With rev-vdW-DF2, we obtain for Ta(HCl)(NH)Cl2 adsorbed on N-terminated ε-TaN(10-11) (remark: some starts fell apart, so it may be short-lived) a Ta–N bond distance in the adsorbate of 2.04 angstrom and a N–H bond distance in the adsorbate of 1.03 angstrom.